First-principles data

crystal & symmetry & system & method & formation energy [eV] \\
\hline
K₂AgVSe₄ & Fddd, No. 70 & neutral vacant selenium site (Va_Se), μ_Se at the Se-rich limit & r2SCAN+rVV10 & 2.53 \\
Sr2CuO4 & I4/mmm & neutral O vacancy, O-rich & r2SCAN & -0.15 \\
LaNi₂Th₂N₅ & Immm, No. 71 & neutral vacant nitrogen site (VN), μ_N at the N-rich limit & PBEsol & 0.56 \\
Sr₅La₇Cu₁₂O₃₆ & C2, No. 5 & neutral vacant oxygen site (VO), μ_O at the O-rich limit & r2SCAN & 0.24 \\
CdGa₂O₄ (cadmium gallate) & Pnma, No. 62 & neutral vacant oxygen site (VO), μ_O at the O-rich limit & r2SCAN & 4.57 \\
BaTa₂O₃(AsO₄)₂ & R3̄c, No. 167 & neutral vacant oxygen site (VO), μ_O at the O-rich limit & PBEsol & 1.76 \\
Ba₂CdAs₂ & Pmmn, No. 59 & neutral vacant cadmium site (VCd), μ_Cd at the Cd-rich limit & r2SCAN & 1.60 \\
RbCoO₂ & I4̄2d, No. 122 & neutral vacant oxygen site (VO), μ_O at the O-rich limit & r2SCAN & 2.83 \\